Computed values

At the r2SCAN level, BaSiN2 in Cccm shows a net moment of 0.00 μB/atom.
At the r2SCAN level, MgPuO4 (magnesium plutonium oxide) in Cmmm shows a net moment of 0.00 μB/atom.
According to r2SCAN, CaMgTl2 intermetallic in Fm-3m has a net moment of 0.00 μB/atom.
At the r2SCAN level, magnesium thioaluminate in R-3m shows a net moment of 0.00 μB/atom.
According to r2SCAN, CeNiGa intermetallic in P-62m has a net moment of 0.00 μB/atom.
According to r2SCAN+rVV10, Ga4As3P in P-43m has a net moment of 0.00 μB/atom.
At the r2SCAN+rVV10 level, HgLiSbS3 in Cc shows a net moment of 0.00 μB/atom.
According to r2SCAN+rVV10, Na2Hf(OH)6 in R-3 has a net moment of 0.00 μB/atom.
According to PBEsol, LaMg2Ga2 intermetallic in I4/mmm has a net moment of 0.00 μB/atom.
At the r2SCAN level, Li2CuNbS4 in P31 shows a net moment of 0.00 μB/atom.
At the r2SCAN level, V2Al in I4/mmm shows a net moment of 0.00 μB/atom.
At the r2SCAN+rVV10 level, SrZn2As2 in P-3m1 shows a net moment of 0.00 μB/atom.
At the r2SCAN level, NbMoSb (niobium molybdenum antimonide) in I4/mmm shows a net moment of 0.00 μB/atom.
At the r2SCAN level, OsTeS in Pmn2_1 shows a net moment of 0.00 μB/atom.
According to r2SCAN, ZnTiMoO6 (zinc titanium molybdenum oxide) in R3 has a net moment of 0.00 μB/atom.
According to r2SCAN+rVV10, HgAu2I4 (mercury gold iodide) in C222 has a net moment of 0.00 μB/atom.
At the r2SCAN level, SrGaC3 (strontium gallium carbide) in P6/mmm shows a net moment of 0.00 μB/atom.
At the r2SCAN+U level, RhWO4 (rhodium tungsten oxide) in Cmmm shows a net moment of 0.00 μB/atom.
According to r2SCAN, ThSnS in P4/nmm has a net moment of 0.00 μB/atom.
According to r2SCAN+rVV10, Sb3S4Cl in C2/m has a net moment of 0.00 μB/atom.
According to r2SCAN, Pt2HgCd intermetallic in P4/mmm has a net moment of 0.00 μB/atom.
According to r2SCAN, YGaC (yttrium gallium carbide) in Cmcm has a net moment of 0.00 μB/atom.
At the r2SCAN+D4 level, TiHfSe2S4 in Pm shows a net moment of 0.00 μB/atom.
According to r2SCAN+rVV10, BaBi7Te2 in R-3m has a net moment of 0.00 μB/atom.